Computed values

| compound | space group | theory | remark | energy of mixing from LaGaO3 and LaInO3 in the R-3c structure [meV/atom] |
|---|---|---|---|---|
| La<sub>2</sub>InGaO<sub>6</sub> | R-3 | WC | doubtful: it includes the strain energy of another functional's geometry | 10.08 |